Within r²SCAN+rVV10, the reaction Mo(CO)6 → MoC6O6(NH2)* (in which the surface's Si-N bond parts, with what it took from the surface in brackets) at a full inhibitor layer of benzenethiol (bound by PhSH + NH2* → C6H5S* + NH3; 3.4 per nm²), less one molecule per cell, on amorphous Si3N4 surface with 4.3 NH2 nm⁻² and 4.3 NH nm⁻² (1.16 nm² cell) (remark: one patch of a glass that a learned potential made; the slab has a lower form) is found to have a transition-state O–Si distance (reacting atoms) of 2.16 Å, a transition-state C–N distance (reacting atoms) of 1.45 Å and a transition-state Si–N distance (reacting atoms) of 1.98 Å.